Computed values

PET-OMat-S (machine-learned potential) run on PtSbSe (P3m1), (11-20) surface, 11.7 Å film finished: surface energy = 0.66 J/m2
PET-OMAD-S (machine-learned potential) run on Ta6WMo5 (001) surface (Immm), 20.3 Å thick film finished: surface energy = 2.90 J/m2
DFT (r2SCAN) run on ordered Cd0.8Zn0.2S0.2Se0.8 (11-20) surface (R3m), 8.4 Å thick film finished: surface energy = 0.35 J/m2
DFT (r2SCAN) run on ZrPdSi (10-10) surface (P-62m), 5.7 Å thick film finished: surface energy = 2.35 J/m2
DFT (r2SCAN) run on BaPt2GeBi (100) surface (P21/m), 14.3 Å thick film finished: surface energy = 0.64 J/m2
DFT (r2SCAN) run on CaIn2SnBi2 (110) surface (Pmc21), 8.6 Å thick film (remark: doubtful: the cells may differ in a second way, such as a distortion that only some of them made, so their differences needn't come from the stated change) finished: surface energy = 0.34 J/m2
PET-MAD-S 1.6+D3(BJ) (machine-learned potential) run on ordered Ga0.2Al0.8N (100) surface (I-4), 3.5 Å thick film finished: surface energy = 3.85 J/m2
SevenNet-l3i5 (machine-learned potential) run on YIrSn (001) surface (Pnma), 4.0 Å thick film finished: surface energy = 0.89 J/m2
DFT-PBEsol run on La2PdCuGe2 (11-20) surface (P-6m2), 8.6 Å thick film finished: surface energy = 1.35 J/m2
DFT (r2SCAN) run on CoNi2Cu2 (0001) surface (P-3m1), 10.2 Å thick film finished: surface energy = 1.56 J/m2
SevenNet-0+D3(BJ) (machine-learned potential) run on Al2BP3 (100) surface (Imm2), 7.2 Å thick film finished: surface energy = 1.06 J/m2
DFT-PBEsol run on TaNi7As2 (I4/mmm), (100) surface, 5.5 Å film finished: surface energy = 1.95 J/m2
DFT (r2SCAN) run on GdTlSe2 (11-20) surface (R-3m), 6.2 Å thick film (remark: doubtful: it includes the strain energy of another functional's geometry) finished: surface energy = 0.72 J/m2
DFT-PBEsol run on Sr2CaMg3 (110) surface (P4/mmm), 11.5 Å thick film finished: surface energy = 0.56 J/m2
r2SCAN+rVV10 run on CaNiO3 (R-3c), (11-20) surface, 10.6 Å film (remark: doubtful: it includes the strain energy of another functional's geometry) finished: surface energy = 1.38 J/m2
DFT-PBEsol run on Rb2AgCoCl6 (10-10) surface (P-3m1), 11.8 Å thick film finished: surface energy = 0.11 J/m2